Computed values

crystal & space group & system & functional & remark & result \\
\hline
PF₃ adsorbed on Si-terminated PtSi(011) (b < a < c) precovered with 10.1 Si nm⁻² & - & supercell area of 1.58 nm² & RPBE//rev-vdW-DF2 & the same calculation in rev-vdW-DF2 missed its lab check on clean surfaces & E_ads (negative if bound) 0.15 eV \\
Ge on Ta's site in amorphous Ir45Ta55 & - & mean over sites & RPBE on r2SCAN geometries & not checked against measurements; a learned potential made the glass; only 2 sites gave a value & substitution energy with bulk Ge and bulk Ta as reference states 0.10 eV \\
gaseous Se(NMe2)(OH) & - & name: (dimethylamido)(hydroxo)selenium & binary-encounter-Bethe (BEB) theory on G0W0 levels//ωB97X-D3(BJ) & not checked against measurements & Maxwellian electron-impact ionization rate coefficient at Te = 2 eV 5.4e-16 m³/s; Maxwellian electron-impact ionization rate coefficient at Te = 3 eV 3.7e-15 m³/s; Maxwellian electron-impact ionization rate coefficient at Te = 5 eV 2.2e-14 m³/s; Maxwellian electron-impact ionization rate coefficient at Te = 10 eV 1e-13 m³/s \\
(2×2) phase of fcc-site O on Pt(111) at 1/4 ML coverage & - & C atom (in C5H5; bonded to H and 2 C; one of 2 alike) of the adsorbed product of the step RuCp2 → Ru(C5H5)* + C5H5*, adsorption density 0.94 nm⁻² & r2SCAN+rVV10 & the program warned about the relaxation's electronic state; the product may have lower forms & d_C-H 1.08 angstrom; shortest C–C bond 1.36 angstrom; max. C-C bond distance 1.46 angstrom; height h above the top non-H atom of the adsorbate-free slab 1.8 angstrom \\
monoclinic HfO2 & P21/c & Lu on Hf's site next to Y on Hf's site, charge -1, spin 1/2, about C1 symmetry, nucleus: O with 2 Hf at 2.00 to 2.09 Å and 1 Lu at 2.16 Å, 2.78 Å from the atom with the most spin & PBEsol on HSE06 geometries & this charge is never the stable one & ¹⁷O isotropic hyperfine coupling constant -6.82 MHz; anisotropic ¹⁷O hyperfine coupling constant b (A∥ = a + 2b) -10.1 MHz; ¹⁷O quadrupolar coupling constant CQ 1.28 MHz; integrated spin magnetization in the atom's Voronoi volume 0.064 electrons \\
cubic intermetallic IrAl & Pm3̄m, #221 & Fe incorporated on the Al sublattice & DFT (r2SCAN) & - & q_Bader(Fe) 0.83 e; μ(Fe) 3.26 Bohr magnetons; trace of the relaxation volume tensor 0.3 Å^3; shortest Fe-Ir interatomic distance 2.61 angstrom; shortest Fe-Al interatomic distance 2.98 angstrom \\
Br-Si(100) surface (2×1, 1 Br on each dimer atom) & - & etch step (*Si)2SiBr2 + F2(g) → (*Si)SiBr2F + *SiF (F2 breaking the Si-Si back bond; once the site has reacted with 1 Br2), cell area 1.18 nm² & r2SCAN+rVV10 & includes the strain of a crowded layer; its k-points omit Γ, so the gap may be too wide; one ligand starts as a bridge to another atom; other bonds change too & top of the slab's occupied states relative to vacuum at the end of the step, with any evolved gas removed -5.96 eV; lowest unoccupied orbital energy ε_LUMO of the slab relative to E_vac (post-step, any volatile product removed) -4.34 eV \\
CdTe (cadmium(II) telluride) & - & Ru incorporated on the Cd sublattice, spin state with total moment 0 μB for defect charge +2 and 1 μB for defect charge +1 & HSE06 + one-dimensional multiphonon theory & such values missed their lab check badly, and real capture can be far faster & direct nonradiative multiphonon hole capture cross section at room temperature, initial charge state +1 4.2e-16 cm²; direct nonradiative multiphonon hole capture cross section at T = 150 K, initial charge state +1 2e-16 cm²; direct nonradiative multiphonon hole capture cross section at T = 450 K, initial charge state +1 5.4e-16 cm²; direct multiphonon rate coefficient for hole capture at room temperature into the defect with initial charge q = +1 5.6e-09 cm³/s; activation energy of the hole capture cross section near 300 K for charge state +1 0.02 eV \\
2H-tungsten(IV) selenide & - & Re incorporated on the W sublattice complexed with N incorporated on the Se sublattice, 2H polytype, at the measured lattice, charge 0, Cs symmetry, local vibrational mode: the 2nd highest of 4 & hybrid DFT (HSE06) & - & harmonic wavenumber ν̃ 574 cm^-1 \\
Al(EtCp)(CH3)2 adsorbed on Al/Ru-terminated RuAl(110) & - & - & RPBE//rev-vdW-DF2 & the same calculation in rev-vdW-DF2 missed its lab check; an adsorbate's ring lies on the surface, and has nearly left its metal & E_ads (negative if bound) -0.68 eV; formation energy relative to Al(s), CH₄(g) and H₂(g) 8.66 eV \\
amorphous 5:1:3 indium-gallium-zinc oxide & - & O atom (neighbours Zn at 1.90 Å (which has 4 O), Zn at 2.01 Å (4 O), Zn at 2.03 Å (4 O), In at 2.29 Å (5 O); 3.36 Å from the defect) at an O vacancy (charge +2; the missing O was bonded to 2 In and 2 Zn; nearest metals In at 2.1 Å, Zn at 2.4 Å, In at 2.6 Å, Zn at 2.8 Å and Zn at 2.8 Å) & DFT (r2SCAN) & not checked against measurements; a learned potential made the glass; includes a lasting rearrangement of the glass; without the cell's charged background, about 0.2 eV higher per unit of positive charge; with the core hole its sign may differ & initial-state contribution to the O 1s binding energy shift from the average over O atoms in the defect-free film -0.21 eV; initial-state contribution to the O 1s binding energy shift, referenced to the same atom with no defect present 0.35 eV \\
surface reaction SiH₃Cl* → SiH₃* + Cl* over CoSi(100) (Co/Si termination) at an acac coverage of 2.6 per nm² & - & 1.56 nm² cell, acac: acetylacetonate & optB88-vdW//rev-vdW-DF2 & the same calculation in rev-vdW-DF2 missed its lab check on clean surfaces' barriers; the barrier may be too high, as the path starts above the reactants' lowest state & ETS − EIS, with the adsorbed reactant as initial state 0.64 eV; activation barrier for the back reaction starting from separately adsorbed products 0.65 eV; energy of the activated complex relative to the reactant in the gas phase 0.07 eV \\
Aurivillius-phase SrBi2Ta2O9 & Cmc21 & B on Sr's site, with the pure elements as reservoirs & r2SCAN with HSE06 band edges & not checked against measurements & formation energy with the Fermi level at midgap 2.80 eV; equilibrium charge state for a mid-gap Fermi level 1 e \\
clean Ru(0001) & - & band of the C-H stretch of CH3 bonded to N (the 3rd highest in wavenumber of 5 such; one mode per cell) at the reacting site after the step Hf(NMe2)4 → Hf(NMe2)3* + NMe2*, 1.0 nm² surface cell & DFT (PBEsol) & not checked against measurements; the product may have lower forms & IR intensity per cell with the field normal to the surface 0.1 km/mol \\
a single Ir adatom at a close-packed step of V(110) & - & - & transition-state theory on PBEsol & the same calculation in r2SCAN+rVV10 missed its lab check on barriers & ledge-diffusion hop rate per path along the step bottom at 25 °C 20000 s⁻¹; ledge-diffusion hop rate per path along the step bottom at 100 °C 780000 s⁻¹; ledge-diffusion hop rate per path along the step bottom at 250 °C 5.3e+07 s⁻¹; ledge-diffusion hop rate per path along the step bottom at 400 °C 5.4e+08 s⁻¹ \\
orthorhombic Mo₂C (molybdenum hemicarbide) & Pbcn, #60 & Pd incorporated on the Mo sublattice & optB86b-vdW on r2SCAN geometries & not checked against measurements & dissolution energy of Pd with elemental bulk Pd and Mo as reference states 1.53 eV \\
the reaction CH3OH* → CH2OH* + H* on Ir(111) precovered with 1.9 (EtCp) per nm² & - & 1.61 nm² cell & harmonic transition-state theory on r2SCAN+rVV10//rev-vdW-DF2 & the same calculation in rev-vdW-DF2 missed its lab check on clean surfaces' barriers; any barrier to entering the layer is left out & log10(reaction probability per collision from the gas) at 300 °C, site blocking by the layer ignored -3.0 \\
gaseous Al(N(CH3)2)2(iPr-amd) & - & iPr-amd: N,N'-diisopropylacetamidinate & ωB97X-D3(BJ) & - & electric dipole moment 4.06 D \\
hydroxylated rutile-SnO₂(110) carrying 4.7 terminal OH nm⁻² and 4.7 bridging OH nm⁻² & - & reaction OH* + AcOH → OAc* + H2O (surface group's replacement), 1.29 nm² supercell & RPBE//r2SCAN+rVV10 & not checked against measurements; sensitive to the slab's thickness & E_ads before reaction (negative = bound) -0.10 eV; ΔE_rxn from the separated reactants to the separated products 0.13 eV; E(adsorbed products) − E(separated reactants), before desorption 0.39 eV; desorption energy of the volatile product -0.26 eV \\
H interstitial near the amorphous HfO₂/monolayer WSe₂ interface & - & 0.4 Å into the monolayer WSe2 from interface 2, bonded to 1 O at charge +1, bonded to 2 Hf at charge -1, Fermi level at the VBM of monolayer WSe2, against H2 molecules & HSE06+D3(BJ) & one site in one model; its depth differs with its charge; not checked against measurements & defect formation energy in charge state -1 2.08 eV \\
amorphous InGaZnO4 of low density (4.75 g/cm³) & - & mean spectrum of 8 random O atoms, defect-free, quenched sample 5, 1 eV broadening, energy scale calibrated to ZnO's measured peak & r2SCAN with a full core hole & not checked against measurements; a learned potential made the glass & absorption cross-section at the only O K-edge peak 1.08 Mb \\
loss of one H atom from adsorbed (CH₃)₃CNH₂ to the Mo(110) surface, leaving (CH₃)₃CNH* and H*, at an oxygen precoverage of 10.7 atoms per nm² & - & supercell area of 1.12 nm² & harmonic transition-state theory on RPBE//rev-vdW-DF2 & the layer has a lower arrangement that the search missed; the barrier may be too high, as the path starts above the reactants' lowest state; the layer rearranges into a higher form than its reference, and a lower one may exist; any barrier to entering the layer is left out; may be too fast, as any rise to the separated fragments isn't counted & log10(reaction probability per collision from the gas) at 300 °C, site blocking by the layer ignored -16.1 \\
adsorbate-free (11̄02) surface of alpha-phase Al₂O₃ & - & etch step CH3Cl(g) → CH3 (on 1 O) + Cl (on 1 Al) (CH3Cl breaking its C-Cl bond), cell area 1.22 nm² & r2SCAN+rVV10 & - & ZPE correction to the activation energy from the adsorbed state -0.03 eV; ZPE(TS) − ZPE(separated reactants) 0.01 eV; zero-point vibrational energy (ZPVE) correction to the pre-reaction adsorption energy 0.04 eV; ΔE_ZPE for forming the product from the separated reactants 0.06 eV \\
(2,4-dimethylpentadienyl)(ethylcyclopentadienyl)ruthenium adsorbed on bare RuO2(110) & - & adsorbed without dissociation, 0.85/nm² & r2SCAN+rVV10 & partly dissociated, with a bond stretched by over 18%; the slab's magnetism is unchecked; the slab's magnetism is probably much exaggerated & adsorbate net charge from Bader analysis 1.29 e \\